Simulation summary

[rVV10] Hf2NbSe2Te4 (P3m1): compression modulus = 34 GPa